Simulation summary

r2SCAN, initial state alone run on La3O12Sc5 in #6, element: O finished: mean initial-state O 1s core-level binding energy = 526.04 eV, maximum O 1s BE difference between sites (initial-state estimate) = 0.30 eV
r2SCAN, initial state alone run on orthorhombic perovskite strontium hafnium oxide in #62, element: O finished: mean initial-state O 1s core-level binding energy = 525.92 eV, maximum O 1s BE difference between sites (initial-state estimate) = 0.02 eV
r2SCAN, initial state alone run on R-niobia, element: O finished: mean initial-state O 1s core-level binding energy = 526.87 eV, maximum O 1s BE difference between sites (initial-state estimate) = 0.46 eV